Simulation summary

formula; symmetry; functional; result
MoSiB4; P6/mmm; DFT-r2SCAN; ρλ product along [001] 8.722 10⁻¹⁶ Ω m²
Cd2CoSn intermetallic; P63/mmc, no. 194; DFT-PBEsol; enthalpy of formation 0.04 eV/atom